Simulation summary

We ran binary-encounter-Bethe (BEB) theory on Hartree-Fock orbitals with an ωB97M-V threshold on gaseous ZrCl2I (name: dichloroiodozirconium) (remark: not checked against measurements; Hartree-Fock's electronic state may differ from DFT's) and found that its 8 eV total electron ionisation (EI) cross-section is 0.00926 Å², its 10 eV total electron ionisation (EI) cross-section is 0.245 Å², its 12 eV total electron ionisation (EI) cross-section is 0.887 Å², its 15 eV total electron ionisation (EI) cross-section is 3.13 Å², its 20 eV total electron ionisation (EI) cross-section is 7.16 Å² and its 30 eV total electron ionisation (EI) cross-section is 11.7 Å². We ran HSE on F on O's site in α-quartz GeO2 [P3121] and found that its closest fluorine–germanium distance, charge state +1 is 1.87 Å, its off-centre displacement of the F atom at charge +1 is 0.17 Å, its closest fluorine–germanium distance, charge state -1 is 1.87 Å and its off-centre displacement of the F atom at charge -1 is 1.44 Å. When a freestanding [101̄0]-oriented nanowire, 0.48 nm in diameter, of hexagonal Os [P6₃/mmc] (6 atoms per repeat) is calculated with PBEsol on rescaled r²SCAN geometries, the highest atom-resolved magnetic moment is 0.81 μB, the minimum local magnetic moment (negative if antiparallel to the largest) is 0.08 μB and the sum of local magnetic moments per 6-atom cell is 3.40 μB. When H loss from adsorbed SiHCl₃ to give SiCl₃* and H* on the Co/Si termination of CoSi(100) after preadsorption of 7.7 O atoms nm⁻² (1.17 nm² cell) is calculated with RPBE//rev-vdW-DF2 (remark: the surface itself rearranges; the layer rearranges into a lower form than its reference; an adsorbed state may be short-lived; the layer has a lower arrangement that the search missed; counts from the reactant's rearranged layer; the barrier may be too low, as DFT didn't follow the whole path), the E_a of the reverse step, with the products adsorbed apart as the reference is 1.80 eV. When interstitial H in amorphous In-Zn oxide (In:Zn = 1:2) (mean over 4 sites with 2 In around the hydroxyl's O) is calculated with HSE (remark: a learned potential made the glass; not checked against measurements), the E_m,min for one proton hop to another O, q = +1 is 1.03 eV. When the reaction CO* → C* + O* on Si-terminated MnP-type RhSi(011) (axes b < a < c) is calculated with harmonic transition-state theory on RPBE//rev-vdW-DF2 (remark: a much lower path may exist), the log10 k_f(200 °C) in s⁻¹ is -13.7, the log10 k_f(300 °C) in s⁻¹ is -9.2, the log10 k_f(400 °C) in s⁻¹ is -6.0, the base-10 logarithm of the per-site reverse rate constant in s⁻¹ at 300 °C and unit coverages is 5.5 and the log10 of the reactive sticking probability at 300 °C is -18.7. When the mean line of the regular O atoms inside the amorphous Hf0.5Zr0.5O2 in a stack of Hf₀.₅Zr₀.₅O₂ on Si(001) with an interfacial SiO₂ layer is calculated with PBEsol ΔSCF on HSE06 geometries (remark: one small model of the interface; includes this model's interface dipole), the O 1s core-level shift (CLS) from the average BE inside the amorphous SiO₂ covering the channel's upper face is -1.44 eV. When the aqueous conversion of [Ni(SO3)(H2O)5] (octahedral, triplet, ligand bound by 1 O) to [Ni(SO3)(H2O)4] (octahedral, triplet, ligand bound by 2 O) (balanced by liquid water; ligand, in any protonation state: sulfite) is calculated with PBE0-D3(BJ)/SMD//B3LYP-D4 with no outer waters (remark: not checked against measurements), the standard Gibbs free energy change at 25 °C is 8.4 kJ/mol. We ran ωB97M-V/SMD//B3LYP-D4 with no outer waters and a literature proton hydration energy on the aqueous equilibrium C4H16N3³⁺ ⇌ C4H15N3²⁺ + H⁺ (ligand, in any protonation state: diethylenetriamine) (remark: this method missed its lab check; the method's mean absolute error on like measurements is 3.0 log units) and found that its acid dissociation exponent at 25 °C is -0.1 and its standard molar Gibbs energy of reaction at 25 °C is -0.6 kJ/mol. When an ordered monolayer of the thiol C2H6S (R-SH → RS* + ½ H2, R = ethyl) on clean Ag(111) single-crystal surface is calculated with r²SCAN+rVV10 on rev-vdW-DF2 geometries (remark: not checked against measurements; without the metal adatoms that real thiolates bind; a small difference, which magnifies errors), the ΔE_rxn per additional molecule for a coverage change from 3.97 to 4.63 nm⁻² (exothermic if negative) is -1.0 eV and the ΔE_rxn per additional molecule for a coverage change from 4.63 to 5.56 nm⁻² (exothermic if negative) is -0.4 eV. We ran GGA-PBEsol on Al₀.₇₅Sc₀.₂₅N (wurtzite), B content 2.08% of cation sites (stress-free, one quasi-random Al35Sc12BN48 cell) and found that its basal-plane static dielectric constant at fixed strain is 9.77 and its static dielectric constant along c at fixed strain is 13.05. We ran B2GP-PLYP-D3(BJ)//ωB97X-D3(BJ) on the gas-phase dissociative ionization e⁻ + InCl2(NEt2) → InCl(NEt2) + Cl⁺ + 2 e⁻ (remark: not checked against measurements) and found that its thermodynamic energy threshold E_thr at 0 K is 16.50 eV. When ClF₃ adsorbate on a bare silicon (100) substrate, p(2×2) buckled-dimer surface (coverage 0.85 per nm², reacted: split into Cl (on Si) and 3 × F (on Si), 3 Cl-F bonds opened) is calculated with r²SCAN+rVV10, the nonlocal dispersion contribution to the adsorption energy is -0.13 eV. We ran r²SCAN with HSE06 band edges + a polaron self-interaction correction on interstitial Zn in Pb2ZrTiO6 [R3m] (remark: a lower state may be missing; a charge may not be stable) and found that its ZPL (h⁺ capture at q = +1) is 3.33 eV, its Franck-Condon shift d_FC for capture of a hole by a center of charge +1 is 0.78 eV, its average phonon energy for hole capture in charge state +1 is 76 meV, its classical hole capture barrier from the configuration coordinate diagram (initial charge +1) is 2.10 eV and its emission linewidth at 300 K for hole capture by the +1 charge state is 0.60 eV. We ran r²SCAN+rVV10 on AlN in the wurtzite structure ((0001) film at +3% biaxial strain, uniform polarization reversal through the layered hexagonal structure) and found that its transition-state volume per cation is 18.80 Å^3, its c/a ratio at the transition state is 1.329 and its calculated electronic band gap (at the transition state) is 4.16 eV. We ran B3LYP-D4/C-PCM on the first transition state (TS1) along the pathway by which H₃PO₄ breaks the In–P bond of InCl₂(H₂O)-PH₂ (a cluster representing InP) in water (3 further explicit waters, etchant at 1 mol/L, a path on which the metal first binds the new group; at this point: In-O forms) and found that its length of the In–P bond to the leaving group is 2.502 Å, its imaginary frequency magnitude is 46 1/cm, its indium–oxygen separation along the forming bond is 2.673 Å and its entering group–reaction centre–leaving group angle is 85 °. We ran ωB97M-V//r²SCAN+rVV10 on GaMe2(OiPr) adsorbed on α-cristobalite SiO2(101) with 4.9 single silanols per nm² (coverage 0.61 per nm², intact) (remark: the same calculation in r2SCAN+rVV10 missed its lab check; counts from the monomer, though the vapour can be largely dimers) and found that its E_ad (negative values indicate attraction to the surface) is -1.41 eV. We ran scalar-relativistic PBE0 on a two-atom system of uncharged Pd and Re in free space (lowest electronic state found, head-on collision, by centre-of-mass energy) (remark: not checked against measurements; lacks spin-orbit coupling, which matters here) and found that its minimum interatomic separation R_min in a collision at 1 eV is 1.910 Å, its minimum interatomic separation R_min in a collision at 3 eV is 1.821 Å, its minimum interatomic separation R_min in a collision at 10 eV is 1.645 Å, its minimum interatomic separation R_min in a collision at 30 eV is 1.426 Å and its minimum interatomic separation R_min in a collision at 100 eV is 1.181 Å. When an Ag interstitial defect (Agᵢ) in monoclinic ZrO₂ [P2₁/c] (in the lowest form on its migration path) is calculated with GGA-PBEsol (remark: a rival form or path lies close; not checked against measurements), the relaxation volume in charge state +1 with the Fermi level at the valence band maximum is 11.2 Å^3 and the V_rel (q = +1, E_F = CBM) is 12.1 Å^3. We ran r²SCAN with HSE06 band edges on Ni substituting for Ga (Ni_Ga) in β-Ga₂O₃ (on the 4i site with 6 O neighbours at a mean 2.00 Å) (remark: this method missed its lab check on levels) and found that its ZPL (h⁺ capture at q = -1) is 2.27 eV, its Franck-Condon shift d_FC for capture of a hole by a center of charge -1 is 0.86 eV, its average phonon energy for hole capture in charge state -1 is 64 meV, its lower bound on the Huang–Rhys factor S for hole capture in charge state -1 is 13.4, its classical hole capture barrier from the configuration coordinate diagram (initial charge -1) is 0.58 eV and its emission linewidth at 300 K for hole capture by the -1 charge state is 0.60 eV. We ran DFT-LDA on La-doped rocksalt Al₀.₆₇Sc₀.₃₃N with 8.33% of the cation sites substituted (stress-free, one quasi-random Al28Sc16La4N48 cell) (remark: the same calculation in HSE06 missed its lab check) and found that its calculated electronic band gap (counting any defect levels) is 0.91 eV. We ran B2GP-PLYP-D3(BJ)//ωB97X-D3(BJ) on the gas-phase dissociative ionization e⁻ + InMe(SH) → InMe + SH⁺ + 2 e⁻ (remark: not checked against measurements) and found that its thermodynamic energy threshold E_thr at 0 K is 12.08 eV. When tetrakis(dimethylamido)hafnium adsorbed on non-crystalline Si₃N₄ with 4.3 surface NH₂ and 4.3 surface NH per square nanometer (1.16 nm² cell, gas at 10 Pa) is calculated with transition-state theory on r²SCAN+rVV10 (remark: not checked against measurements; one patch of a glass that a learned potential made; the adsorbed molecule has a nearly broken bond; the slab has a lower form), the log10 of the equilibrium fractional coverage of the molecular (non-dissociated) precursor state at 250 °C, ignoring its reactions is -8.9. We ran transition-state theory on optB88-vdW//r²SCAN+rVV10 on HfCl4 adsorbed on a full inhibitor layer of 1,3-diisopropylimidazol-2-ylidene (bound by IiPr → C9H15N2* + ½ H2; 1.3 per nm²), less one molecule per cell, on clean (110) facet of W (1.48 nm² cell) (remark: not checked against measurements; with estimated vibrations) and found that its Arrhenius E_a for molecular desorption at 250 °C is 2.88 eV, its 150 °C rate constant for desorption as the intact molecule, as log10(k/s⁻¹) is -16.0, its 250 °C rate constant for desorption as the intact molecule, as log10(k/s⁻¹) is -9.4 and its 350 °C rate constant for desorption as the intact molecule, as log10(k/s⁻¹) is -5.0.